Calculated properties

We ran PBEsol on ZnGeNAs in P3m1 (at 7.5 GPa) and found that its cell volume per atom is 15.6 Å³ per atom. When B2NP in P-6m2 is calculated with HSE06, the computed VBM–CBM gap is 0.82 eV. When Y2CuO4 in I4/mmm is calculated with PBEsol, the cell volume per atom is 12.1 Å³ per atom. When perovskite potassium nickel trifluoride is calculated with PW91, the net spin moment is 0.00 μ_B/atom. We ran PBE on Hg2Ge in I41/amd and found that its computed VBM–CBM gap is 0.00 eV. When KLaHf2O6 in Amm2 is calculated with PBE, the orientationally averaged effective hole mass (harmonic average) is 1.295 m₀. We ran PBE on AgIn2N in P4/mmm and found that its electronic DOS g(E_F) is 0.389 states/eV per atom and its average Fermi velocity is 3.815 10⁵ m/s. When Zn2SSe in I-42m is calculated with PBEsol, the computed VBM–CBM gap is 1.59 eV. We ran LDA on Hf2ZrTiO8 in Pmm2 and found that its E_f is -3.78 eV/atom. We ran PET-OMat-S (machine-learned potential) on MnFePt3Ni3 in P-4m2 and found that its frequency of the lowest Γ-point optical mode (negative values denote imaginary frequencies) is 89.30 1/cm. We ran PBEsol on WCo2 in P-3m1 and found that its net spin moment is 0.75 μ_B/atom. When BaZr2O5 in C2/m is calculated with SevenNet-0+D3(BJ) (machine-learned potential), the cell volume per atom is 15.5 Å³ per atom.